Calculations on Mg₂Pt₉Ru (P4/mmm) with vdW-DF2 (remark: doubtful: it includes the strain energy of another functional's geometry) yield a ΔHf of -0.27 eV/atom.